LaSnSe (I4/mmm), neutral Sn vacancy (V_Sn), 30-atom simulation cell by rev-vdW-DF2 => electronic density of states near the Fermi level (within about 0.4 eV) 0.561 states/eV per atom